Relaxed structures from a DFT study of these cases:
- Si on N's site with added H near the interface of Si3N4 on the polar faces of GaN
- Si on N's site near the interface of Si3N4 on the polar faces of GaN

They can include metastable forms and reference structures, such as a clean host or a free molecule. Learned potentials proposed many of the starting structures, and made any amorphous part.

A periodic cell (Ga75H22N145Si51, charge +2, net moment 2 μB), relaxed in r2SCAN:
293
Lattice="11.4786 0 0 -0.4415 11.4701 0 -0.2932 -0.2245 23.9293" pbc="T T T"
N 10.157 1.241 0.426
N 0.026 6.637 0.529
N 9.176 4.407 0.667
N 6.114 4.991 0.739
N 10.521 9.649 0.73
N 6.979 1.977 0.783
N 3.833 2.725 0.831
N 0.748 3.581 0.827
N 3.05 5.779 0.836
N 2.167 8.865 0.773
N 4.294 11.1 0.777
N 8.281 7.364 0.893
N 5.237 8.087 0.853
N 1.673 0.474 0.987
N 7.395 10.425 0.972
Ga 8.717 2.518 1.235
Ga 1.781 7.031 1.328
Ga 10.112 7.84 1.297
Ga 0.818 10.116 1.333
Ga 9.202 10.989 1.267
Ga 6.527 0.292 1.449
Ga 0.313 1.766 1.382
Ga 5.692 3.195 1.394
Ga 10.932 4.894 1.394
Ga 7.829 5.561 1.414
Ga 4.743 6.27 1.388
Ga 3.458 0.941 1.474
Ga 2.573 4.1 1.451
Ga 6.969 8.636 1.495
Ga 3.909 9.343 1.476
N 9.194 10.967 3.244
N 0.348 1.748 3.329
N 8.787 2.518 3.255
N 10.957 4.832 3.311
N 7.854 5.538 3.329
N 1.693 7.11 3.312
N 10.088 7.862 3.27
N 0.819 10.156 3.286
N 6.52 0.212 3.396
N 3.46 0.958 3.399
N 5.641 3.266 3.352
N 2.559 4.014 3.392
N 4.803 6.328 3.359
N 6.963 8.643 3.4
N 3.888 9.378 3.392
Ga -0.047 6.6 3.946
Ga 8.285 7.335 3.9
Ga 10.512 9.692 3.872
Ga 1.674 0.466 3.996
Ga 10.067 1.25 3.982
Ga 7.003 2.011 3.953
Ga 3.893 2.757 4.022
Ga 0.797 3.531 3.994
Ga 9.2 4.283 3.961
Ga 6.085 5.037 3.995
Ga 3.018 5.821 3.968
Ga 5.209 8.093 4.033
Ga 2.11 8.872 4.001
Ga 7.442 10.436 3.983
Ga 4.34 11.159 4.052
N 8.238 7.332 5.821
N 10.522 9.712 5.82
N 10.088 1.246 5.943
N 7.005 1.995 5.922
N 0.805 3.52 5.945
N 9.213 4.295 5.918
N 6.094 5.031 5.936
N 3.009 5.813 5.932
N -0.068 6.583 5.891
N 7.456 10.42 5.945
N 1.68 0.463 5.954
N 3.892 2.747 5.965
N 5.194 8.107 5.968
N 2.098 8.887 5.954
N 4.337 11.165 5.99
Ga 10.014 7.894 6.241
Ga 7.861 5.555 6.519
Ga 6.97 8.635 6.544
Ga 6.559 0.216 6.592
Ga 3.447 0.972 6.613
Ga 0.375 1.745 6.62
Ga 8.756 2.516 6.577
Ga 5.666 3.245 6.579
Ga 2.574 4.031 6.597
Ga 10.978 4.805 6.583
Ga 4.775 6.305 6.583
Ga 1.699 7.089 6.587
Ga 3.869 9.38 6.603
Ga 0.781 10.158 6.606
Ga 9.215 10.935 6.596
N 8.753 2.545 8.53
N 5.665 3.218 8.529
N 11.035 4.746 8.545
N 7.843 5.516 8.467
N 4.827 6.286 8.534
N 1.826 7.065 8.535
Si 10.186 7.927 8.494
N 6.907 8.663 8.499
N 3.854 9.377 8.542
N 6.558 0.201 8.554
N 3.474 0.975 8.564
N 0.404 1.719 8.596
N 2.598 4.011 8.558
N 0.837 10.185 8.597
N 9.22 10.997 8.57
Ga 9.227 4.331 9.144
Ga 5.163 8.101 9.144
Ga 10.074 1.316 9.204
Ga 7.001 1.984 9.19
Ga 3.915 2.746 9.223
Ga 6.107 4.971 9.164
Ga 3.087 5.773 9.211
Ga 8.008 7.265 9.179
Ga 7.45 10.418 9.198
Ga 4.332 11.143 9.18
Ga 1.767 0.489 9.294
Ga 0.869 3.482 9.26
Ga 0.18 6.434 9.289
Ga 2.125 8.854 9.253
H 9.367 8.769 9.414
Ga 10.648 10.085 9.535
N 10.073 1.251 11.146
N 9.22 4.346 11.064
N 6.16 4.974 11.111
N 8.336 7.357 11.058
N 5.254 8.047 11.078
N 4.293 11.09 11.113
N 7.008 1.96 11.155
N 3.915 2.751 11.174
N 3.038 5.789 11.155
N 0.007 6.585 11.169
N 2.152 8.827 11.207
N 7.455 10.397 11.167
N 1.74 0.424 11.269
N 0.851 3.508 11.254
N 10.584 9.808 11.463
Ga 6.487 0.158 11.724
Ga 8.78 2.572 11.715
Ga 10.98 4.824 11.725
Ga 4.824 6.246 11.722
Ga 10.128 7.892 11.741
Ga 6.998 8.603 11.732
Ga 5.681 3.208 11.794
Ga 7.881 5.597 11.761
Ga 3.946 9.283 11.774
Ga 3.512 0.964 11.877
Ga 0.368 1.698 11.873
Ga 2.626 4.041 11.942
Ga 1.736 7.037 11.886
Ga 9.11 11.042 11.972
Ga 0.986 10.116 12.099
H 0.218 1.483 13.404
H 3.753 1.107 13.453
N 6.118 -0.005 13.554
N 8.95 2.946 13.567
N 10.803 5.179 13.634
N 5.033 6.091 13.611
N 10.013 7.801 13.63
N 6.998 8.273 13.605
N 8.091 5.765 13.662
N 2.964 4.268 13.81
N 1.427 7.12 13.784
N 4.079 8.672 13.76
N 5.592 3.124 13.872
N 9.039 -0.013 13.957
N 1.606 9.811 13.991
H 6.563 3.373 14.097
H -0.012 4.514 14.07
Si 9.157 4.562 14.121
H 4.285 9.607 14.146
Si 8.417 7.413 14.164
Si 5.511 7.597 14.213
Si -0.201 6.824 14.287
Si 4.57 4.639 14.37
H 0.463 2.636 14.476
Si 2.411 8.326 14.518
H 9.338 10.962 14.515
Si 5.61 1.321 14.594
Si 6.966 11.166 14.636
Si 8.84 1.715 14.737
N 0.565 3.379 15.171
N 7.264 1.363 15.298
Si 2.189 3.891 15.28
Si 0.911 10.588 15.275
N 1.53 0.795 15.514
N 10.683 10.626 15.685
N 9.207 4.301 15.783
N 4.666 0.441 15.911
N 10.108 1.819 15.923
N 3.384 2.723 15.854
N 5.708 7.633 15.92
N 8.485 7.854 15.864
N 6.598 10.159 15.935
N -0.377 6.776 16.03
N 4.723 4.82 16.098
Si 10.628 3.44 16.197
N 2.822 8.028 16.196
Si -0.092 0.788 16.291
Si 3.031 1.163 16.288
H 9.047 5.088 16.4
N 1.965 5.243 16.405
Si 7.052 8.574 16.452
Si 9.816 7.571 16.91
Si 4.395 7.913 16.924
N 1.301 10.015 16.912
Si 5.281 10.85 16.93
Si 4.551 3.327 16.992
H 6.436 2.049 17.078
Si 3.459 5.38 17.212
Si 0.515 5.737 17.164
Si -0.354 10.179 17.308
N 4.264 9.564 17.549
N 11.092 4.192 17.632
Si 2.527 9.157 17.618
N 5.705 2.344 17.731
H 6.817 6.029 17.843
N 2.595 1.336 17.934
N -0.136 0.298 18.011
N 10.313 8.899 17.951
N 9.406 6.417 18.095
N 4.079 6.68 18.116
N 6.865 0.103 18.181
N 3.504 3.986 18.207
N 7.097 8.749 18.162
H 2.039 0.598 18.338
N 0.616 6.732 18.598
H 8.748 2.127 18.653
Si 7.934 5.975 18.799
Si 2.677 2.714 18.939
Si 7.381 10.342 18.887
N 9.646 2.189 19.126
Si 10.068 3.87 19.062
Si 5.925 1.255 19.158
N 8.363 4.41 19.342
N 2.12 8.833 19.349
Si 10.361 0.665 19.413
Si 10.576 6.494 19.377
N 8.985 10.652 19.512
Si 6.508 8.107 19.725
Si 10.118 9.278 19.652
Si 4.285 6.26 19.835
Si 1.617 7.251 19.947
N 4.984 -0.086 19.963
N 1.312 3.009 19.989
N 3.814 2.28 20.126
N 10.938 4.961 20.087
N 5.436 4.885 20.174
N 2.574 5.841 20.281
N 7.505 6.845 20.255
N 9.911 7.752 20.324
N 4.902 7.907 20.286
N 6.645 9.737 20.324
N 6.404 2.454 20.379
Si 7.117 4.021 20.433
N 2.144 0.298 20.514
Si 1.138 4.642 20.612
N -0.022 9.869 20.613
Si 1.723 10.043 20.588
Si 4.899 3.349 20.749
Si 3.777 0.722 20.793
Si 4.789 9.716 20.806
N 10.987 0.918 21.134
Si 1.126 1.572 21.05
H -0.384 10.688 21.117
Si 8.701 7.36 21.467
H 0.171 8.215 21.525
N 0.716 7.354 21.569
N 3.142 9.861 21.691
Si 7.273 10.079 21.914
N 8.363 0.278 22.141
N 7.356 4.297 22.171
N 0.788 4.809 22.325
N 8.224 8.737 22.326
N 4.504 3.631 22.405
N 9.551 6.013 22.36
N 5.54 10.135 22.414
H 7.553 0.823 22.461
N 4.067 0.927 22.478
Si 9.794 1.26 22.467
N 10.112 3.028 22.506
H 5.48 6.127 22.544
N 1.646 2.236 22.575
Si -0.158 6.222 22.632
Si 8.961 4.393 22.819
Si 5.774 4.729 22.916
Si 4.061 10.818 22.949
Si 3.432 2.402 23.036
Si 0.362 3.339 23.03
H 10.123 9.388 23.639
H 1.951 8.617 23.681
H 7.936 7.299 23.81
H 4.963 7.913 23.761
H 6.873 10.142 23.919

A periodic cell (Ga75H22N145Si51, charge +1, net moment 1 μB), relaxed in r2SCAN:
293
Lattice="11.4786 0 0 -0.4415 11.4701 0 -0.2932 -0.2245 23.9293" pbc="T T T"
H 7.202 10.337 0.008
N 10.157 1.23 0.435
N 0.029 6.621 0.536
N 9.179 4.393 0.67
N 1.685 0.43 0.828
N 6.988 1.961 0.796
N 3.836 2.708 0.834
N 0.762 3.554 0.825
N 6.123 4.974 0.751
N 3.059 5.764 0.843
N 2.165 8.854 0.802
N 10.532 9.632 0.768
N 4.299 11.089 0.782
N 8.295 7.35 0.915
N 5.249 8.075 0.872
N 7.406 10.41 0.994
Ga 8.733 2.491 1.238
Ga 0.399 1.671 1.346
Ga 1.792 7.026 1.326
Ga 10.129 7.833 1.319
Ga 9.22 10.973 1.287
Ga 6.519 0.274 1.448
Ga 3.369 0.898 1.446
Ga 5.686 3.167 1.396
Ga 2.58 4.079 1.449
Ga 10.944 4.856 1.388
Ga 7.838 5.546 1.427
Ga 4.75 6.256 1.393
Ga 0.841 10.178 1.353
Ga 6.981 8.621 1.518
Ga 3.907 9.336 1.481
N 0.352 1.725 3.327
N 8.791 2.495 3.263
N 10.963 4.8 3.306
N 7.864 5.524 3.345
N 1.712 7.088 3.314
N 10.102 7.835 3.299
N 0.817 10.119 3.335
N 9.206 10.939 3.274
N 6.527 0.191 3.403
N 3.468 0.941 3.4
N 5.648 3.25 3.36
N 2.568 3.996 3.394
N 4.814 6.311 3.368
N 6.978 8.62 3.427
N 3.896 9.361 3.404
Ga 7.008 1.99 3.95
Ga -0.022 6.56 3.919
Ga 8.305 7.318 3.925
Ga 10.528 9.666 3.908
Ga 1.68 0.441 3.977
Ga 10.087 1.233 3.982
Ga 3.897 2.727 4.015
Ga 0.806 3.489 3.978
Ga 9.206 4.258 3.958
Ga 6.093 5.018 3.999
Ga 3.028 5.797 3.963
Ga 5.213 8.079 4.036
Ga 2.111 8.856 4.008
Ga 7.45 10.423 3.994
Ga 4.337 11.152 4.049
N 7.006 1.98 5.927
N 0.819 3.484 5.938
N 9.213 4.273 5.92
N 6.109 5.023 5.947
N 3.027 5.792 5.935
N -0.018 6.511 5.864
N 8.292 7.323 5.862
N 10.526 9.662 5.89
N 1.687 0.443 5.957
N 10.091 1.22 5.953
N 3.902 2.734 5.968
N 5.204 8.092 5.977
N 2.106 8.867 5.969
N 7.455 10.406 5.96
N 4.339 11.151 5.997
Ga 10.119 7.812 6.233
Ga 7.875 5.544 6.528
Ga 6.971 8.625 6.549
Ga 6.555 0.204 6.597
Ga 3.446 0.961 6.613
Ga 0.382 1.716 6.62
Ga 8.758 2.492 6.577
Ga 5.67 3.234 6.577
Ga 2.58 4.012 6.589
Ga 10.987 4.749 6.56
Ga 4.784 6.292 6.586
Ga 1.722 7.07 6.578
Ga 3.872 9.37 6.606
Ga 0.799 10.151 6.634
Ga 9.212 10.915 6.619
H 8.947 8.151 7.871
N 8.738 2.545 8.532
N 5.666 3.23 8.532
N 11.021 4.671 8.522
N 7.852 5.552 8.482
N 4.812 6.289 8.541
N 1.793 7.063 8.533
N 6.875 8.671 8.52
N 3.836 9.377 8.549
N 6.542 0.203 8.563
N 3.47 0.986 8.57
N 0.398 1.702 8.602
N 2.59 4.011 8.558
Si 10.227 8.025 8.612
N 0.839 10.21 8.618
N 9.184 11.014 8.587
Ga 9.208 4.324 9.137
Ga 10.066 1.314 9.208
Ga 6.99 1.984 9.19
Ga 3.914 2.752 9.22
Ga 6.105 4.984 9.161
Ga 3.069 5.775 9.209
Ga 0.145 6.348 9.186
Ga 7.986 7.291 9.232
Ga 5.138 8.106 9.152
Ga 7.437 10.423 9.212
Ga 4.317 11.147 9.181
Ga 1.761 0.482 9.304
Ga 0.872 3.45 9.258
Ga 2.099 8.867 9.25
Ga 10.586 10.038 9.532
N 9.203 4.365 11.059
N 6.15 4.995 11.111
N -0.028 6.618 11.084
N 8.322 7.394 11.081
N 5.238 8.061 11.086
N 4.28 11.102 11.119
N 10.061 1.274 11.152
N 6.996 1.976 11.158
N 3.907 2.771 11.175
N 3.02 5.806 11.152
N 2.133 8.847 11.206
N 7.442 10.417 11.181
N 1.738 0.45 11.288
N 0.838 3.529 11.252
N 10.571 9.851 11.495
Ga 6.474 0.174 11.726
Ga 8.769 2.589 11.714
Ga 10.965 4.856 11.697
Ga 4.806 6.261 11.723
Ga 10.117 7.94 11.722
Ga 6.975 8.633 11.746
Ga 5.673 3.227 11.794
Ga 7.87 5.616 11.762
Ga 1.702 7.058 11.85
Ga 3.926 9.297 11.775
Ga 3.508 0.985 11.88
Ga 0.356 1.717 11.877
Ga 2.614 4.057 11.94
Ga 9.102 11.066 11.98
Ga 0.967 10.142 12.101
H 0.2 1.511 13.409
H 3.79 1.14 13.46
N 6.107 0.003 13.555
N 8.937 2.962 13.566
N 10.796 5.197 13.611
N 5.021 6.104 13.611
N 10.002 7.811 13.618
N 6.985 8.285 13.611
N 8.081 5.779 13.66
N 2.955 4.279 13.807
N 1.409 7.133 13.759
N 4.066 8.682 13.76
N 5.583 3.141 13.869
N 9.025 0.006 13.965
H -0.016 4.531 14.041
N 1.597 9.823 13.993
H 6.554 3.386 14.1
Si 9.151 4.577 14.112
H 4.27 9.617 14.15
Si 8.409 7.428 14.161
Si 5.498 7.609 14.216
Si -0.213 6.839 14.277
Si 4.561 4.65 14.368
H 0.451 2.651 14.468
Si 2.396 8.334 14.509
H 9.325 10.981 14.52
Si 5.583 1.33 14.585
Si 6.953 11.184 14.641
Si 8.825 1.732 14.738
N 0.554 3.397 15.16
N 7.245 1.381 15.294
Si 2.179 3.902 15.277
Si 0.901 10.598 15.278
N 1.518 0.806 15.512
N 10.672 10.638 15.688
N 3.374 2.732 15.848
N 9.205 4.322 15.773
N 4.652 0.447 15.909
N 10.098 1.835 15.921
N 5.699 7.643 15.921
N 8.478 7.868 15.86
N 6.587 10.17 15.935
N -0.385 6.79 16.022
N 4.714 4.828 16.095
Si 10.621 3.455 16.191
N 2.809 8.036 16.188
Si -0.104 0.8 16.294
Si 3.02 1.172 16.286
H 9.046 5.107 16.393
N 1.957 5.253 16.401
Si 7.043 8.587 16.452
Si 9.809 7.584 16.909
Si 4.382 7.921 16.921
N 1.292 10.025 16.912
Si 5.27 10.859 16.932
Si 4.542 3.335 16.989
H 6.427 2.055 17.072
Si 3.451 5.388 17.211
Si 0.506 5.749 17.162
Si -0.363 10.193 17.313
N 4.251 9.571 17.544
N 11.084 4.206 17.625
Si 2.514 9.163 17.62
N 5.696 2.35 17.724
H 6.814 6.036 17.838
N 2.591 1.345 17.93
N -0.144 0.312 18.012
N 10.305 8.91 17.952
N 9.399 6.427 18.091
N 4.069 6.689 18.112
N 6.857 0.112 18.179
N 3.496 3.993 18.201
N 7.091 8.76 18.161
H 2.05 0.602 18.346
N 0.608 6.743 18.595
H 8.735 2.135 18.677
Si 7.928 5.982 18.797
Si 2.671 2.723 18.939
Si 7.375 10.353 18.889
N 9.645 2.199 19.125
Si 10.065 3.878 19.061
Si 5.914 1.264 19.158
N 8.357 4.416 19.337
N 2.111 8.84 19.348
Si 10.361 0.677 19.426
Si 10.569 6.504 19.377
N 8.981 10.664 19.511
Si 6.504 8.115 19.726
Si 10.112 9.288 19.657
Si 4.28 6.266 19.835
N 4.979 -0.08 19.956
N 1.298 3.017 19.965
Si 1.609 7.258 19.95
N 3.816 2.287 20.118
N 10.931 4.971 20.082
N 5.43 4.89 20.169
N 2.568 5.849 20.277
N 7.499 6.849 20.25
N 9.9 7.761 20.324
N 4.897 7.913 20.281
N 6.642 9.743 20.324
N 6.403 2.462 20.372
Si 7.115 4.027 20.434
N 2.144 0.307 20.508
Si 1.129 4.644 20.613
N -0.027 9.879 20.611
Si 1.719 10.054 20.594
Si 3.777 0.729 20.796
Si 4.896 3.355 20.754
Si 4.782 9.725 20.81
N 10.991 0.925 21.136
Si 1.132 1.586 21.052
H -0.385 10.696 21.123
Si 8.694 7.361 21.472
H 0.168 8.225 21.527
N 0.707 7.359 21.567
N 3.139 9.865 21.686
Si 7.263 10.084 21.921
N 8.364 0.277 22.142
N 7.361 4.294 22.17
N 0.777 4.82 22.322
N 8.207 8.735 22.327
N 4.512 3.63 22.409
N 9.545 6.015 22.362
N 5.532 10.138 22.411
H 7.56 0.82 22.481
N 4.08 0.931 22.472
Si 9.802 1.252 22.49
N 1.677 2.29 22.534
N 10.121 3.025 22.51
H 5.493 6.118 22.557
Si -0.164 6.226 22.641
Si 8.967 4.385 22.824
Si 5.781 4.717 22.93
Si 3.427 2.397 23.041
Si 0.381 3.34 23.033
Si 4.052 10.821 22.96
H 1.941 8.635 23.71
H 10.161 9.389 23.675
H 7.951 7.284 23.833
H 4.98 7.906 23.781

A periodic cell (Ga75H22N145Si51), relaxed in r2SCAN:
293
Lattice="11.4786 0 0 -0.4415 11.4701 0 -0.2932 -0.2245 23.9293" pbc="T T T"
H 7.203 10.325 0.005
N 10.167 1.234 0.429
N 0.04 6.626 0.532
N 9.188 4.397 0.669
N 1.699 0.439 0.809
N 6.999 1.963 0.79
N 3.846 2.713 0.833
N 0.77 3.561 0.824
N 6.135 4.976 0.751
N 3.071 5.769 0.836
N 2.184 8.856 0.792
N 10.545 9.638 0.756
N 4.311 11.093 0.782
N 8.306 7.354 0.911
N 5.265 8.077 0.873
N 7.415 10.409 0.988
Ga 8.742 2.497 1.245
Ga 0.412 1.674 1.345
Ga 1.805 7.03 1.327
Ga 10.14 7.84 1.32
Ga 0.86 10.185 1.338
Ga 9.23 10.976 1.281
Ga 3.379 0.902 1.449
Ga 5.699 3.168 1.401
Ga 10.954 4.863 1.394
Ga 7.849 5.553 1.433
Ga 4.761 6.26 1.399
Ga 6.534 0.276 1.453
Ga 2.591 4.085 1.451
Ga 6.997 8.621 1.528
Ga 3.924 9.338 1.484
N 0.367 1.733 3.321
N 8.804 2.504 3.263
N 10.974 4.811 3.308
N 7.878 5.532 3.347
N 1.726 7.093 3.31
N 10.117 7.844 3.287
N 0.847 10.128 3.307
N 9.219 10.951 3.256
N 6.545 0.194 3.403
N 3.486 0.946 3.397
N 5.663 3.254 3.36
N 2.581 4.001 3.392
N 4.829 6.315 3.367
N 7 8.62 3.431
N 3.918 9.364 3.402
Ga -0.012 6.575 3.929
Ga 8.329 7.321 3.948
Ga 10.554 9.683 3.888
Ga 1.696 0.447 3.977
Ga 10.101 1.238 3.98
Ga 7.022 1.993 3.96
Ga 3.91 2.732 4.019
Ga 0.817 3.499 3.983
Ga 9.217 4.267 3.969
Ga 6.108 5.023 4.007
Ga 3.042 5.803 3.968
Ga 5.236 8.082 4.049
Ga 2.129 8.864 4.004
Ga 7.471 10.423 4.002
Ga 4.355 11.155 4.053
N 10.566 9.694 5.823
N 1.705 0.459 5.949
N 10.106 1.233 5.946
N 7.02 1.98 5.931
N 0.827 3.5 5.938
N 9.224 4.279 5.924
N 6.12 5.022 5.946
N 3.042 5.797 5.932
N -0.005 6.533 5.868
N 8.321 7.318 5.876
N 3.913 2.74 5.967
N 5.231 8.092 5.983
N 2.13 8.877 5.959
N 7.481 10.402 5.962
N 4.359 11.155 5.997
Ga 10.144 7.851 6.268
Ga 6.58 0.198 6.605
Ga 3.462 0.964 6.615
Ga 0.396 1.727 6.621
Ga 8.772 2.497 6.587
Ga 5.682 3.236 6.587
Ga 2.59 4.019 6.593
Ga 10.993 4.769 6.57
Ga 7.883 5.548 6.56
Ga 4.8 6.294 6.596
Ga 1.741 7.082 6.574
Ga 7.012 8.612 6.584
Ga 3.897 9.369 6.611
Ga 0.812 10.161 6.622
Ga 9.247 10.92 6.612
H 9.425 8.769 7.611
N 8.75 2.54 8.538
N 5.657 3.207 8.538
N 11.022 4.699 8.527
N 7.8 5.494 8.496
N 4.815 6.281 8.547
N 1.829 7.07 8.52
N 6.895 8.647 8.531
N 6.561 0.19 8.568
N 3.48 0.982 8.57
N 0.406 1.717 8.6
N 2.592 4.012 8.558
N 3.853 9.372 8.55
N 0.864 10.23 8.601
N 9.212 11.017 8.586
Si 10.08 7.963 8.669
Ga 9.198 4.332 9.138
Ga 0.153 6.413 9.137
Ga 10.076 1.305 9.208
Ga 6.999 1.975 9.19
Ga 3.909 2.745 9.221
Ga 6.094 4.965 9.173
Ga 3.075 5.777 9.208
Ga 8.066 7.261 9.235
Ga 5.166 8.098 9.153
Ga 2.104 8.875 9.233
Ga 7.466 10.393 9.204
Ga 4.33 11.141 9.176
Ga 1.763 0.486 9.296
Ga 0.863 3.471 9.254
Ga 10.621 9.971 9.495
N 9.183 4.362 11.066
N 6.118 4.977 11.128
N -0.056 6.627 11.056
N 8.254 7.358 11.145
N 5.217 8.056 11.093
N 4.276 11.099 11.118
N 10.058 1.274 11.155
N 6.99 1.967 11.162
N 3.891 2.764 11.178
N 3 5.807 11.154
N 2.12 8.85 11.196
N 7.439 10.403 11.181
N 1.732 0.45 11.289
N 0.825 3.534 11.251
N 10.564 9.838 11.49
Ga 6.476 0.16 11.719
Ga 8.764 2.585 11.712
Ga 10.946 4.868 11.674
Ga 4.788 6.259 11.725
Ga 10.062 7.929 11.706
Ga 5.659 3.214 11.792
Ga 7.834 5.605 11.783
Ga 1.671 7.063 11.831
Ga 6.957 8.616 11.755
Ga 3.911 9.292 11.764
Ga 3.503 0.977 11.874
Ga 0.35 1.72 11.872
Ga 2.6 4.058 11.935
Ga 9.105 11.053 11.956
Ga 0.945 10.135 12.089
H 0.203 1.522 13.408
H 3.814 1.139 13.462
N 6.1 -0.01 13.552
N 8.927 2.956 13.571
N 10.78 5.197 13.603
N 5.005 6.105 13.617
N 9.983 7.805 13.618
N 6.966 8.296 13.637
N 8.054 5.766 13.691
N 2.949 4.273 13.807
N 1.394 7.131 13.752
N 4.051 8.678 13.763
N 5.574 3.135 13.873
N 9.015 0.003 13.965
H -0.027 4.532 14.02
N 1.588 9.82 13.993
H 6.546 3.378 14.1
Si 9.138 4.572 14.115
H 4.253 9.615 14.145
Si 8.391 7.42 14.16
Si 5.485 7.61 14.22
Si -0.23 6.838 14.267
Si 4.555 4.646 14.365
H 0.441 2.655 14.459
Si 2.383 8.329 14.503
H 9.315 10.974 14.511
Si 5.57 1.32 14.572
Si 6.944 11.175 14.636
Si 8.814 1.722 14.735
N 0.548 3.394 15.161
N 7.232 1.372 15.292
Si 2.172 3.899 15.274
Si 0.894 10.595 15.276
N 1.512 0.804 15.514
N 10.667 10.636 15.69
N 9.202 4.317 15.778
N 4.643 0.442 15.91
N 10.088 1.831 15.923
N 3.365 2.729 15.853
N 5.688 7.638 15.929
N 8.471 7.865 15.865
N 6.578 10.168 15.939
N -0.39 6.788 16.02
N 4.709 4.824 16.095
Si 10.616 3.451 16.189
N 2.799 8.034 16.19
Si -0.111 0.799 16.29
Si 3.014 1.168 16.287
H 9.047 5.108 16.39
N 1.953 5.25 16.401
Si 7.035 8.583 16.449
Si 9.804 7.583 16.905
Si 4.372 7.92 16.922
N 1.287 10.028 16.915
Si 5.263 10.857 16.93
Si 4.536 3.331 16.986
H 6.415 2.045 17.061
Si 3.447 5.385 17.209
Si 0.501 5.749 17.156
Si -0.367 10.193 17.313
N 4.244 9.57 17.547
N 11.082 4.203 17.624
Si 2.508 9.162 17.618
N 5.692 2.347 17.721
H 6.812 6.038 17.84
N 2.588 1.342 17.934
N -0.148 0.312 18.012
N 10.303 8.91 17.952
N 9.399 6.428 18.093
N 4.062 6.686 18.113
N 6.856 0.112 18.179
N 3.494 3.991 18.202
N 7.088 8.759 18.161
H 2.046 0.6 18.349
N 0.608 6.742 18.592
H 8.741 2.134 18.662
Si 7.928 5.983 18.797
Si 2.669 2.721 18.939
Si 7.373 10.352 18.887
N 9.642 2.199 19.128
Si 10.065 3.879 19.058
Si 5.916 1.264 19.154
N 8.357 4.417 19.335
N 2.109 8.84 19.348
Si 10.36 0.678 19.426
Si 10.569 6.505 19.375
N 8.979 10.664 19.513
Si 6.504 8.116 19.725
Si 10.112 9.289 19.656
Si 4.279 6.266 19.833
Si 1.608 7.258 19.948
N 4.979 -0.076 19.955
N 1.294 3.018 19.963
N 3.81 2.291 20.123
N 10.93 4.972 20.081
N 5.431 4.891 20.166
N 2.567 5.849 20.277
N 7.5 6.851 20.251
N 9.903 7.762 20.323
N 4.897 7.913 20.281
N 6.641 9.745 20.323
N 6.401 2.464 20.368
Si 7.116 4.027 20.434
N 2.145 0.308 20.511
Si 1.127 4.644 20.612
N -0.027 9.88 20.612
Si 1.72 10.054 20.595
Si 3.778 0.731 20.797
Si 4.896 3.358 20.753
Si 4.783 9.728 20.809
N 10.992 0.927 21.136
Si 1.133 1.589 21.053
H -0.385 10.698 21.122
Si 8.697 7.363 21.472
H 0.169 8.226 21.525
N 0.709 7.361 21.564
N 3.141 9.868 21.686
Si 7.266 10.088 21.918
N 8.367 0.281 22.143
N 7.367 4.293 22.168
N 0.779 4.823 22.319
N 8.21 8.739 22.321
N 4.519 3.631 22.409
N 9.549 6.019 22.36
N 5.535 10.141 22.408
H 7.567 0.819 22.5
N 4.084 0.933 22.472
Si 9.807 1.256 22.494
N 1.682 2.296 22.531
N 10.127 3.03 22.508
H 5.501 6.116 22.555
Si -0.16 6.23 22.643
Si 8.973 4.387 22.825
Si 5.789 4.717 22.934
Si 3.433 2.4 23.043
Si 0.387 3.345 23.034
Si 4.057 10.824 22.963
H 1.968 8.63 23.7
H 10.172 9.392 23.664
H 7.957 7.285 23.83
H 5 7.907 23.782
